Simulation summary

| Formula | Space group | Case | Method | Remark | Result |
|---|---|---|---|---|---|
| tetragonal KO<sub>3</sub> (potassium ozonide) | I4/mcm, No. 140 | - | RPA, on the try's structure | too small to rank the orders | lead of parallel spins by the RPA 1 meV per magnetic atom |
| orthorhombic Ba<sub>2</sub>CeMnO<sub>5</sub> | Pnma, No. 62 | - | r2SCAN+U | - | calculated least direct gap 1.54 eV |
| KCuHfS3 | Cmcm | (010) surface | r2SCAN | - | surface energy 0.33 J/m² |
| Mg5Se4S | Immm | - | r2SCAN | - | volume 19.9 Å³ per atom |
| monoclinic Fe<sub>3</sub>Co<sub>7</sub> | C2/m, No. 12 | - | r2SCAN | - | volume 11.2 Å³ per atom |
| tetragonal AuInTe<sub>2</sub> | I-42m, No. 121 | - | r2SCAN+rVV10 | - | bulk modulus 23 GPa |
| (100) orthorhombic AgZn<sub>2</sub>GaS<sub>4</sub> surface | Pmn2<sub>1</sub>, No. 31 | - | r2SCAN | - | surface energy 0.46 J/m² |
| tetragonal GdAuTe<sub>2</sub> | P-42<sub>1</sub>m, No. 113 | - | HSE06 | - | calculated least direct gap 0.90 eV |
| SiSe | Pnma | (011) surface | r2SCAN+rVV10 | - | surface energy 0.18 J/m² |
| YScSi | I4/mmm | - | r2SCAN | - | density 3.91 g/cm³; energy above competing phases -26 meV/atom; cohesive energy 5.01 eV/atom; states at Fermi level 0.54 per eV per atom |
| W3NiB3 | Cmcm | - | the RPA on the bulk modulus (on r2SCAN's orbitals) | - | bulk modulus by the RPA 345 GPa |
| (10-10) hexagonal Tl<sub>3</sub>OCl surface | P6<sub>3</sub>/mmc, No. 194 | - | r2SCAN+rVV10 | - | ionization potential 5.08 eV |
| orthorhombic LiCaSb | Pnma, No. 62 | - | r2SCAN | - | density 3.80 g/cm³; energy above competing phases -85 meV/atom; cohesive energy 3.18 eV/atom |
| orthorhombic Rb<sub>2</sub>LaNb<sub>2</sub>O<sub>7</sub> | Cmcm, No. 63 | - | r2SCAN | - | formation energy -2.92 eV per atom |
| tetragonal Zn<sub>3</sub>MnFe<sub>8</sub>O<sub>16</sub> | P-4m2, No. 115 | - | r2SCAN+U | - | net magnetic moment 0.00 μB per atom |
| CaCo2Ge2 | I4/mmm | - | r2SCAN | - | density 6.29 g/cm³; energy above competing phases -54 meV/atom; cohesive energy 4.26 eV/atom; states at Fermi level 0.35 per eV per atom |
| orthorhombic Sr<sub>3</sub>SnS<sub>4</sub> | Cmmm, No. 65 | - | r2SCAN+rVV10 | - | density 3.97 g/cm³; energy above competing phases 48 meV/atom; cohesive energy 4.65 eV/atom |
| Ca2YBiO6 | R3 | - | r2SCAN | - | density 5.52 g/cm³; energy above competing phases 0 meV/atom; cohesive energy 5.42 eV/atom |
| Ba3Cr2MoO9 | P63/mmc | (10-10) surface | r2SCAN | - | surface energy 1.26 J/m² |
| orthorhombic Nb<sub>6</sub>Mo<sub>5</sub>Rh | Immm, No. 71 | u: 4.5, double counting: fixed, kelvin: 600 | PBEsol+DMFT at 600 K with U = 4.5 eV and a fixed double counting | - | magnetic ions' share of the states at the poorer edge of the gap by DMFT, taken as 0 if there is no gap or a wide band sets it 0.00 % |
| monoclinic CaSeO<sub>3</sub> (calcium selenite) | P2<sub>1</sub>/c, No. 14 | - | r2SCAN | - | density 3.91 g/cm³; energy above competing phases -84 meV/atom; cohesive energy 4.66 eV/atom |
| tetragonal MnAl<sub>4</sub> | I4/m, No. 87 | double counting: fixed, kelvin: 600 | r2SCAN+DMFT at 600 K with a fixed double counting | - | magnetic ions' share of the states at the poorer edge of the gap by DMFT, taken as 0 if there is no gap or a wide band sets it 0.00 % |
| NaFeO2 | Pna21 | - | HSE06 | - | calculated band gap 4.65 eV |
| (111) orthorhombic Mn<sub>5</sub>Fe surface | Cmmm, No. 65 | - | r2SCAN | - | surface energy 1.99 J/m² |